First-principles data

hexagonal TiTaSi$_2$ (P-6m2, No. 187)
functional: LDA
enthalpy of formation: -0.5 eV atom⁻¹

orthorhombic Hf$_3$Ni$_4$Ge$_4$ (Immm, No. 71)
functional: PBE
mean atomic volume: 15 A^3/atom

monoclinic PbCdSnTe$_3$ (Cm, No. 8), under uniaxial strain of +4.5% in the [100] direction
functional: PET-OMat-S (machine-learned potential)
mean atomic volume: 34 A^3/atom

MoReS4 (P-6m2)
functional: rev-vdW-DF2
DOS within ~0.2 eV of E$_F$: 0.617 states/eV per atom
spin polarization around the Fermi energy: 21.48 %
highest spin magnetic moment among all atomic sites: 0.397 μ_B

TiSi2O6 (C222), on the lattice of SnSi2O6
functional: r2SCAN
directionally averaged hole effective mass (harmonic mean): 2.250 m0

monoclinic MnFe$_2$CoB$_2$ (Cm, No. 8), +1.6% (001) biaxial strain, out-of-plane dimension fixed
functional: SevenNet-0 (machine-learned potential)
strain energy per atom: 5.555 meV/atom
average in-plane stress (σ$_{xx}$ + σ$_{yy}$)/2 (tensile > 0): 6.064 GPa

NaGeI3 (Pm-3m)
functional: r2SCAN
crystal density: 3.968 g/cm^3
mean nearest-neighbour distance: 3.163 Å
a-axis lattice constant: 5.842 Å
mean distance d$_{avg}$ of the 12 nearest atoms from the Na site: 4.131 Å

fcc Ca (Fm-3m), at 4 GPa
functional: PBE
a-axis lattice constant: 5.213 Å
crystal density: 1.879 g/cm^3
mean nearest-neighbour distance: 3.686 Å
minimum distance from Ca to its nearest neighbors: 3.686 Å
first-shell Ca bond distance (max.): 3.686 Å
ΔV/V$_0$: -16.06 %
expt.: Ca (α, Fm-3m) at ambient pressure: density = 1.55 g/cm³ (300 K); Ca (α, cF4, Fm-3m) at ambient pressure: a = 5.588 Å (298 K)